r2SCAN ΔSCF gives Ge on Zr's site next to a vacancy of O in monoclinic ZrO2 [P21/c] (charge -2, on the O site with 3 Zr at 2.05 to 2.16 Å, atom: Zr with 6 O at 2.05 to 2.30 Å, 2.2 Å from the defect) (remark: such values missed their lab check, which had only other elements) an initial-state contribution to the Zr 3d core-level shift relative to the perfect crystal of -0.82 eV.